First-principles data

Calculations on EuSi2 on InGaAs2(001) with r2SCAN with HSE06 band edges (remark: this method failed a lab check: a barrier's change between two contacts on one III–V crystal; this method failed a lab check: a barrier's change between two nitrides or other such compounds on Si or Ge) yield an electron barrier height of -0.24 eV and a hole barrier height of 0.76 eV.
Calculations on aluminum nitride (10-10) deposited on Ce2N2Se(01-11) with r2SCAN+rVV10 yield a work of separation of 1.21 J/m^2, a shortest film–substrate distance of 1.53 Å and an interfacial dipole shift of -0.34 eV.